Calculated properties

## rhombohedral In7P4As2Sb (R3m)
HSE results
remark: doubtful: it includes the strain energy of another functional's geometry
formation enthalpy: -0.3 eV atom⁻¹